{"compound": "wurtzite aluminium nitride", "method": "rev-vdW-DF2", "elastic constant C13 [GPa]": 99.35, "elastic constant C33 [GPa]": 361.9, "elastic constant C44 [GPa]": 112.8, "Poisson's ratio (Hill average)": 0.243, "Vickers hardness (empirical estimate) [GPa]": 18.51, "longitudinal speed of sound in a polycrystal [km/s]": 10.59, "lab value": "C13 = 99 GPa (wurtzite, 298 K), C33 = 395 GPa (hexagonal, single crystal, 298 K), C44 = 118 GPa (hexagonal, single crystal, 298 K), Poisson's ratio = 0.24 (ceramic, 298 K, hot-pressed), Vickers hardness = 12 GPa (ceramic, hot-pressed), longitudinal speed of sound = 11 km/s"}